{"compound": "Hg2CdZnSe4 (mercury cadmium zinc selenide)", "space_group": "I-4", "method": "r2SCAN+rVV10", "density [g/cm³]": 6.88, "energy above competing phases [meV/atom]": 19, "cohesive energy [eV/atom]": 2.41}
{"compound": "Ba2Ti3SnO9 (barium titanium tin oxide)", "space_group": "Pmm2", "method": "r2SCAN", "formation energy [eV/atom]": -3.09}